crystal; symmetry; method; remark; result; experiment
Y6Sb3As2Te; C2/m; r2SCAN+rVV10; -; DOS at the Fermi level (SOC included) 0.18 per eV per atom; -
Cu2YbSi2; I4/mmm; r2SCAN; metallic, and in good metals electrons carry most of the heat; "B/G ratio 1.62; speed of sound (longitudinal) 5.14 km s⁻¹; transverse acoustic velocity 2.99 km s⁻¹; mean acoustic wave velocity 3.32 km s⁻¹; Debye temperature 396 K; lower limit of lattice thermal conductivity 1.0 W/(m·K)"; Debye temperature 334 K (calorimetric, from T^3 term at 10-14 K, includes 4f electronic contribution, low-temperature specific heat)
LuIO3F2; C2; r2SCAN; -; "magnitude of CQ(I) 958 MHz; highest I NQR frequency 287 MHz"; -
C10H11N3O2; P-1; r2SCAN+rVV10; -; "hole effective mass mh* at 16° from [001] 1.2 m0; hole eff. mass (20° from bc-plane normal) 3.3 m0"; -
IrMgGe; P4/nmm; r2SCAN; -; "magnitude of CQ(Ge) 32.1 MHz; highest Ge NQR frequency 5.36 MHz"; -
AmK2F7; C2/c; r2SCAN; -; "DOS effective mass md* of the conduction band 19 m0; conduction band effective density of states Nc at room temperature 2.1e+21 per cm³; ΔE to next CB (same spin) 0.00 eV; energy separation to the opposite-spin conduction band minimum 1.18 eV; hole effective mass 11 m0; density of states effective mass of holes 13 m0"; -
NbTiS4; P2/m; r2SCAN+rVV10; -; "unscreened Drude plasma energy 3.40 eV; smallest principal Drude plasma energy ħω_p 1.25 eV; lowest plasmon energy ħω_pl 7.83 eV; interband absorption edge 0.53 eV; solar energy absorption of an opaque layer 62 %; visible transmittance T_vis at a film thickness of 10 nm 52 %"; -
HgAg2SiSeS3; Cm; r2SCAN; -; C46 0.3 GPa; -